With transition-state theory on optB88-vdW//r2SCAN+rVV10, we obtain for the reaction MoO2(acac)2 → MoO2(acac)* + acac* (MoO2(acac)2 = bis(acetylacetonato)dioxomolybdenum) on bare Cu(111) (1.48 nm² cell, gas at 10 Pa) (remark: r2SCAN+rVV10 missed its lab check on sticking probabilities; a higher saddle may lie on the way; crowded by its periodic images; the saddle may be that of another motion; with estimated vibrations) a base-10 logarithm of the unimolecular rate constant from the adsorbed state in s⁻¹ at 250 °C of -2.2.

With transition-state theory on rev-vdW-DF2//r2SCAN+rVV10, we obtain for the reaction C7H18NO2Si* → C3H8N* + C4H10O2Si* at a full inhibitor layer of (3-aminopropyl)triethoxysilane (bound by APTES → SiC7H18NO2* + C2H5O*; 1.3 per nm²) on bare W(110) slab (A = 1.48 nm² per cell) (remark: r2SCAN+rVV10 missed its lab check on layers' densities and losses; with estimated vibrations) an activation energy of the forward reaction from the local Arrhenius slope at 250 °C of 0.71 eV, a lg(k_forward/s⁻¹) at 250 °C of 6.3 and a log10 of the site-normalised forward rate (s⁻¹) at 250 °C, reverse step neglected of 6.3.